[Ru(C2H3O3)(H2O)4]²⁺(aq) (octahedral, doublet, ligand bound by 1 alcohol OH and 1 carboxyl O, protonated at coordinated alcohol O; ligand, in any protonation state: glycolate) was studied in B3LYP-D4/C-PCM with 12 explicit outer waters, where its mean Ru–O_carboxyl distance equals 2.005 Å, its mean bond length from Ru to the ligand's alcohol OH equals 2.082 Å, its mean ruthenium–oxygen distance for inner-sphere water ligands equals 2.057 Å, its number of H-bonds donated by the solute to the outer waters equals 8 and its total number of HBs accepted from the outer solvating waters equals 2.

Within transition-state theory on rev-vdW-DF2//r2SCAN+rVV10, the reaction [C2H4O]H* + MoO2Cl2 → [C2H4O]MoO2Cl* + HCl at a full inhibitor layer of ethanol (bound by EtOH → C2H5O* + ½ H2; 4.2 per nm²), less one molecule per cell, on Pt (111), bare (at a gas pressure of 10 Pa, in a 1.67 nm² simulation cell) (remark: not checked against measurements; a higher saddle may lie on the way; a lower path may exist; an unconfirmed saddle; with estimated vibrations) is found to have a log10 of the net turnover frequency in s⁻¹ at 250 °C, neglecting competing reactions of -3.0, a log10 of the net turnover frequency in s⁻¹ at 400 °C, neglecting competing reactions of -2.3 and a log10 of the net turnover frequency in s⁻¹ at 550 °C, neglecting competing reactions of -1.8.

Sn on W's site beside a vacancy of S in free-standing monolayer 2H-WS2 was studied in HSE06 (remark: such sites, shapes and spins missed their lab check), where its nearest-neighbour Sn–S distance in charge state -1 equals 2.60 Å, its Bader partial charge on the Sn atom, cell charge -1 equals 1.19 e, its M_tot (spin only, q = -2) equals 0.0 μB, its nearest-neighbour Sn–S distance in charge state -2 equals 2.57 Å and its Bader partial charge on the Sn atom, cell charge -2 equals 1.23 e.

Within r2SCAN on r2SCAN+rVV10 geometries, a Ti atom (bonded to 4 Br, and to N of the surface) of intact adsorbed TiBr4 on β-Si3N4(0001) with 6.0 NH2 and 6.0 NH per nm² (coverage 0.67 per nm²) (remark: less sure, as electrons probably drifted into a level that the hole pulls down) is found to have a net Bader charge of the core-ionized titanium atom, core-hole charge included of 1.61 e and an adsorbate's uptake of Bader electrons in response to core ionisation (overstates the charge transfer) of 0.62.

A surface O atom (bonded to 2 Al, and to Hf of the adsorbate; level with the adsorbate-free surface's top heavy atom) beside the adsorbed product of the step O-H* + Hf(OMe)4 → O-Hf(OMe)3* + MeOH on hydroxylated α-Al2O3(0001) (15.3 bridging OH/nm²) (adsorbed at an areal density of 0.73/nm²) was studied in r2SCAN+rVV10 (remark: the product may have lower forms), where its shortest O–Al bond length equals 1.79 Å, its maximum O–Al bond length equals 1.88 Å and its r(O_surf–Hf_ads) equals 2.01 Å.

180° domain wall on (010) in ferroelectric orthorhombic Pca2_1 Hf0.5Zr0.5O2 with Sc substituted for Hf at the wall (tetragonal distortion pattern retained, polar layers in registry, cations ordered in alternating (001) planes, q = -1, defect at fractional coordinates (0, 0, 0) of the nonpolar parent, 53 Å² of wall per defect, wall migration without O atoms leaving their cation tetrahedra) was studied in PBEsol on r2SCAN+rVV10 geometries (remark: not checked against measurements; uncorrected for its images' field, which can attract the wall), where its activation energy of the single wall step that crosses the defect, taken in the easier direction equals 0.065 eV, its Ea for the wall step through the defect, harder direction equals 0.185 eV, its overall activation energy for the domain wall to cross the defect, easier direction equals 0.300 eV and its overall DW propagation barrier across the defect site (harder direction) equals 0.300 eV.

Within HSE06, Hf6PtAl2 (space group P-62m) (r2SCAN structure) is found to have a ρλ along the a axis at constant λ of 58.6 ×10⁻¹⁶ Ω m², a resistivity–mean free path product for transport along c, constant-λ approximation of 5.94 ×10⁻¹⁶ Ω m² and a ρλ product (constant mean free path, from the direction-averaged conductivity) of 14.8 ×10⁻¹⁶ Ω m².

Within PBEsol on r2SCAN geometries, the intrinsic stacking fault on (111) in GaP (space group F-43m) (with 2×10²⁰ free electrons per cm³) (remark: not checked against measurements) is found to have a fault energy per unit area of 36.0 mJ/m².

An O atom (bonded to 2 Ga and 1 Zn; 2.92 Å from the defect) at an O vacancy holding two H (charge +2; as one H on metal and a hydroxyl; the missing O was bonded to 2 In and 1 Zn; nearest metals In at 2.1 Å, In at 2.1 Å, Zn at 2.6 Å, Zn at 3.6 Å and Zn at 3.6 Å) in reduced-density amorphous InGaZnO4 (ρ = 5.53 g cm⁻³) was studied in r2SCAN (remark: such values missed their lab check; a learned potential made the glass), where its C_Q(¹⁷O) equals 5.06 MHz and its asymmetry parameter η of the electric field gradient tensor equals 0.31.

Within scalar-relativistic PBE0, an isolated pair of neutral S and Pb atoms (lowest electronic state found, head-on collision, by centre-of-mass energy) (remark: not checked against measurements) is found to have a turning-point distance for a collision energy of 300 eV of 0.855 Å, a turning-point distance for a collision energy of 1000 eV of 0.614 Å and a turning-point distance for a collision energy of 3000 eV of 0.4279 Å.

Within DD-r2SCAN, C on O's site next to Mg on Hf's site in monoclinic HfO2 (space group P21/c) (in its lowest form at each charge) (remark: not checked against measurements) is found to have a V_rel (q = 0) of 2.8 Å³.

the CHCHCCHCH* fragmentation step giving CHCHCCH* + CH* on an Cu(111) slab was studied in rev-vdW-DF2 (remark: this method missed its lab check), where its activation energy from the adsorbed reactant equals 2.09 eV.

Within rev-vdW-DF2, a vertical heterostructure of one HfS2 monolayer on one polar α-In2Se3-type Ga2S3 monolayer (1×1/1×1 stacking, polar layer strained to match, polarization pointing toward HfS2 on its tetrahedral side) (remark: not checked against measurements) is found to have an interlayer E_bind of 17.73 meV/Å², a perpendicular distance between facing atomic planes of neighbouring layers of 3.010 Å and a step in the planar-averaged electrostatic potential, upper vacuum minus lower of 1.368 V.

Within CCSD(T)//ωB97X-D3(BJ), the dipolar dissociation (DD) channel e⁻ + SiOF(OH) → O⁻ + [SiF(OH)]⁺ + e⁻ (gas phase) (remark: not checked against measurements) is found to have a thermochemical threshold Eth(0 K) of 13.99 eV.

Within B2GP-PLYP-D3(BJ)//ωB97X-D3(BJ), the reaction InCl3(py)(g) + e⁻ → InCl3⁻(g) + C5H5N(g) (py: pyridine) (remark: not checked against measurements) is found to have a thermochemical threshold Eth(0 K) of -0.92 eV.

Within ωB97M-V//PBE0-D3(BJ), the gas-phase reaction GeCl(OH)3 → Ge(OH)3 + Cl is found to have a bond-breaking enthalpy at 298 K of 400.1 kJ/mol, a G(products) − G(reactants) at 298 K and 1 bar of 359 kJ/mol, a G(products) − G(reactants) at 500 K and 1 bar of 330 kJ/mol and a G(products) − G(reactants) at 700 K and 1 bar of 301 kJ/mol.